Simulation summary

TaC in P-62m, on the lattice of TaN by PET-OMat-S (machine-learned potential) → elastic constant C44 160.3 GPa
trigonal SSe7SnW3 in P3m1, under biaxial strain of -2.4% in the (0001) plane by PBE+D3(BJ) → density of states within about 0.4 eV of the Fermi level 0.240 states/eV per atom, energy relative to the unstrained cell 17.98 meV/atom, mean in-plane stress, positive in tension -1.849 GPa
monoclinic ordered TiSi0.5Ge0.5 in C2/m, under biaxial strain of -1.2% in the (001) plane by PET-MAD-S 1.6 (machine-learned potential) (remark: without LO-TO splitting) → top optical phonon 371 cm⁻¹
rhombohedral BiLiO6SnTi in R3, +1.5% [11-20] uniaxial strain by r²SCAN → energy relative to the unstrained cell 0.205 meV/atom, uniaxial stress, positive in tension 0.471 GPa
monoclinic AlAs3Ga3Sb in Cm, under +3.6% shear between [010] and [100] by GGA-PBEsol → computed smallest direct gap 0.295 eV
hexagonal MoNbSe4 in P-6m2, under biaxial strain of +0.8% in the (0001) plane by PBE+D3(BJ) → strain normal to the (0001) plane -0.335 %
monoclinic GeMoSi3W in Cm by r²SCAN → lattice constant a 8.534 Å, lattice constant b 3.239 Å, lattice constant c 6.480 Å, density 8.749 g/cm³, mean distance to the nearest neighbour 2.597 Å, β of the conventional cell 112.2 °
monoclinic Ge3Si5Ta2W2 in Pm by PET-MAD-S 1.6 (machine-learned potential) → lowest optical phonon at the zone centre (negative if imaginary) 116.4 cm⁻¹
cubic ordered Ta0.5Nb0.5C in Fd-3m by GGA-PBEsol → energy of formation -0.66 eV per atom
tetragonal CdF6Si in P4/mmm by DFT-LDA → volume 16.5 Å³ per atom
Ba2FeTaO6 in P4/mmm by r²SCAN (remark: not the ground state) → volume 13.5 Å³ per atom
trigonal Se4Ta3Te4W in P3m1, +1.5% [0001] uniaxial strain by DFT-LDA (remark: doubtful) → density of states within about 0.4 eV of the Fermi level 0.604 states/eV per atom
cubic AlCo4Ti in F-43m by MACE-MPA-0 (machine-learned potential) (remark: without LO-TO splitting) → top optical phonon 378 cm⁻¹
trigonal Al2CS in P3m1 by SCAN → computed smallest direct gap 2.664 eV
AlGaO3 in R3c by DFT-LDA → lowest optical phonon at the zone centre (negative if imaginary) 199.2 cm⁻¹, mean electronic relative permittivity 3.725, long-wavelength refractive index (mean over directions) 1.930, birefringence (extraordinary less ordinary index) -0.029
rhombohedral Co3Rh in R-3m by GGA-PBE → lattice constant a 2.585 Å, lattice constant c 24.78 Å, density 9.715 g/cm³, mean distance to the nearest neighbour 2.501 Å